At the r2SCAN+rVV10 level, a single Ir atom adsorbed on the pristine β-Si3N4(0001) surface (remark: this method missed its lab check on barriers; the surface is metastable, as it has a lower form) shows a lowest-barrier direction's hop activation energy of 2.687 eV. At the r2SCAN+rVV10 level, an isolated Ru adatom on 2 ML of pseudomorphic Nb on Mo(110) (remark: not checked against measurements; the added element's arrangement is assumed) shows a lowest-barrier direction's hop activation energy of 0.407 eV. According to HSE06//r2SCAN+rVV10, a single Mo adatom on monolayer WS2 (remark: the same calculation in r2SCAN+rVV10 missed its lab check on barriers; functionals disagree on its spin) has a lowest-barrier direction's hop activation energy of 0.024 eV. According to RPBE, a single Cu adatom on two layers of pseudomorphic Pd on W(110) (remark: not checked against measurements; the added element's arrangement is assumed) has a lowest-barrier direction's hop activation energy of 0.408 eV.